DFT results

Compound; Symmetry; Case; Functional; Result
O3-NaCoO2; R-3m; (11-20) surface, 5.8 Å film; r2SCAN+rVV10; ionization potential 3.7 eV
HfSnO4; P21/m; -; PBE0@PBE; calculated minimum vertical band gap 5.109 eV
SnGe; P3m1; -; MS2; near-Fermi-level density of states (DOS, window half-width ≈ 0.4 eV) 0.133 states/eV per atom
monoclinic TaZrN2; C2/m; -; PET-MAD-S 1.6 (machine-learned potential); E_form -1.6 eV per atom
hexagonal Ir2Fe3Cr3; P-6m2; -; LDA; "cell parameter a 5.086 Å; c lattice constant 4.010 Å"
trigonal Ge2Y2Te5; P-3m1; neutral tellurium vacancy (V_Te) (next to 3 Ge and 3 Y), supercell size: 36 atoms; rev-vdW-DF2; calculated energy gap between occupied and unoccupied states 0.697 eV
Ti4InC2Sb; P-6m2; (11-20) surface, 8.0 Å film; PBE; surface energy 1.8 J/m2
α-GeSe; -; nanosheet, N = 2 layers; rev-vdW-DF2; cleavage energy 0.5 J/m2
bcc Fe (001) surface; -; 14.2-Å-thick slab; r2SCAN; magnetization M 2.7 Bohr magnetons per atom
trigonal AlInN2; P3m1; -; SevenNet-l3i5+D3(BJ) (machine-learned potential); average volume per atom 13 Å^3/atom
Ti3Al; P63/mmc; (0001) surface, 4.6 Å film; LDA; electron work function 4.4 eV
tetragonal AlGa4PAs4 (100) surface; I-4m2; 6.0-Å-thick slab; PBEsol; electron affinity 5.0 eV